## AlCuP₂S₆ in P2₁/c, no. 14
HSE06 hybrid DFT results
calculated band-gap energy: 3.31 eV

## Br₆PbPt in C2/c, no. 15, sodium atom occupying a lead lattice site
the study of a defect (r2SCAN+rVV10, against HSE06's band edges, with one trapped carrier's self-interaction removed) results
defect formation energy at mid-gap under the most favorable growth conditions: 0.66 eV

## AlBaGaSe₄ in P4/nbm, no. 125
r2SCAN+rVV10 results
formation energy from the elements: -1.40 eV/atom

## Co₉Hf₂Th in R3̄m, no. 166
r2SCAN meta-GGA results
density: 11.22 g cm⁻³
decomposition energy (negative if stable): 35 meV per atom
cohesive energy (E_coh): 5.26 eV/atom
N(EF): 1.05 per eV per atom